Ir$_5$TiSc$_2$B$_2$ (space group P4/mbm)
functional: r2SCAN
intraband plasma frequency: 3.46 eV
rms band velocity at the Fermi level: 5.16 ×10⁵ m/s
ρ·λ: 22.7 ×10⁻¹⁶ Ω m²
smallest intraband plasma frequency: 0.77 eV
maximum plasma frequency: 5.89 eV
ρλ product along the best axis: 8.00 ×10⁻¹⁶ Ω m²

Sn$_3$Sr$_2$BaO$_9$ (space group C2)
functional: r2SCAN
hole mass along an axis tilted 2° from [10−1]: 1.6 m_e
hole eff. mass (b direction): 1.9 m_e
hole mass along an axis tilted 17° from [101]: 2.6 m_e

CuNi$_3$Ca$_2$As$_4$ (space group P-4m2)
functional: r2SCAN
G: 43.7 GPa
Young modulus: 115 GPa
ν: 0.32
theoretical density: 6.24 g/cm^3
incompressibility K: 104 GPa
universal elastic anisotropy (A$_U$): 0.15

Ga$_2$VZr$_2$ (space group P4/mbm)
functional: r2SCAN
max. atomic-sphere spin moment m$_s$: 2.28 μB
ΔE (lowest non-altermagnetic order minus lowest altermagnetic order): -133 meV per magnetic atom

Al$_2$ZnCr (space group I-4m2)
functional: r2SCAN
⟨ε$_2$^inter⟩ (800–2500 nm): 34

ordered MgIn$_{0.5}$Al$_{0.5}$ (space group R-3m)
functional: r2SCAN
maximum ρλ over the transport axes: 9.99 ×10⁻¹⁶ Ω m²

VTi$_2$Ge$_2$ (space group P4/mbm)
functional: r2SCAN
first-neighbor distance r(Ge–Ge): 2.51 Å
NN Ti–Ge separation: 2.55 Å
NN V–Ge separation: 2.57 Å

Ir$_2$La$_2$Ca (space group P4/mbm)
functional: r2SCAN
interband contribution to ε$_2$ at 3 eV: 17
interband contribution to ε$_2$ at 5 eV: 7.0

Li4CeNp3S8 (space group R-3m)
functional: r2SCAN
spontaneous magnetization: 0.37 T

C5H11Cl2NO2PtS (space group P1)
functional: r2SCAN+SOC
VB spin splitting: 21 meV
VB spin-splitting coefficient α: 0.15 eV Å
conduction-band spin splitting: 0.00 meV

PtCoCa$_2$N (space group P4/mmm)
functional: r2SCAN
elastic constant C$_{11}$: 154 GPa
elastic constant C$_{12}$: 38.8 GPa
elastic constant C$_{13}$: 43.8 GPa
elastic constant C$_{33}$: 294 GPa
elastic constant C$_{44}$: 32.7 GPa
elastic constant C$_{66}$: 43.7 GPa

CrAuF$_6$ (space group R-3)
functional: r2SCAN+U
Pugh's ratio B/G: 1.70
longitudinal sound velocity v$_L$: 3.74 km s⁻¹
shear wave velocity: 2.15 km s⁻¹
average speed of sound: 2.39 km s⁻¹
θ$_D$: 306 K
theoretical minimum κ$_L$: 0.83 W m⁻¹ K⁻¹

VPaKO$_5$ (space group C2/c)
functional: r2SCAN
hole eff. mass (10° from a): 5.2 m_e
hole effective mass at 10° from the normal to the ab plane: 12 m_e
hole eff. mass (b direction): 16 m_e

In$_6$MgCa$_2$ (space group P6/mmm)
functional: r2SCAN
ε$_1$ at 633 nm: -17
Im(ε) at 633 nm: 22

Mg2TiRh3 (space group Cmmm)
functional: r2SCAN
perceptual lightness L*: 75
CIELAB a*: 2
CIELAB b* (+ yellow, − blue): -2
CIELAB chroma C*: 3

CoFe$_3$ (space group Cmmm)
functional: r2SCAN
average QTAIM charge of Fe: 0.04 e
average QTAIM charge of Co: -0.13 e

Na2Co5Mo4O16Cl4 (space group P-1)
functional: r2SCAN+U
average atomic basin volume of sodium from Bader analysis: 9.8 Å³
average atomic basin volume of cobalt from Bader analysis: 9.5 Å³
average atomic basin volume of molybdenum from Bader analysis: 10.9 Å³
average atomic basin volume of oxygen from Bader analysis: 15.2 Å³
average atomic basin volume of chlorine from Bader analysis: 30.3 Å³

HfScAs$_2$ (space group I4$_1$/amd)
functional: r2SCAN
average QTAIM charge of Sc: 1.63 e
average QTAIM charge of Hf: 1.79 e
average QTAIM charge of As: -1.71 e

ordered Hf$_{0.2}$Ti$_{0.8}$Ru (space group P4/mmm)
functional: r2SCAN
perceptual lightness L*: 81
CIELAB a*: 1
CIELAB b* (+ yellow, − blue): -3
CIELAB chroma C*: 3

Ga6MnY2 (space group Fm-3m, no. 225)
functional: r2SCAN
ε$_1$ at 633 nm: 4.8
Im(ε) at 633 nm: 27

Bi$_2$Pd$_8$Se (space group C2/m)
functional: r2SCAN
atomic volume: 17.3 Å3/atom

GaNiU (space group P-62m)
functional: r2SCAN
6d orbital population per U atom (occupied states): 2.9
U 6d-band center vs. E$_F$ (occupied states): -2.90 eV
5f orbital population per U atom (occupied states): 2.9
U 5f-band center vs. E$_F$ (occupied states): -0.92 eV
3d orbital population per Ni atom (occupied states): 8.7
Ni 3d-band center vs. E$_F$ (occupied states): -2.56 eV

C$_{24}$H$_{28}$LiN$_8$S$_4$Sm (space group I-4)
functional: HSE06
remark: 4f levels left out
computed E$_g$: 3.34 eV

Al$_2$MnCr (space group P4mm)
functional: r2SCAN
abs. cross section per particle volume (small sphere in water, 400–700 nm): 10 μm²/μm³
abs. cross section per particle volume (small sphere in water, 700–1350 nm): 3.4 μm²/μm³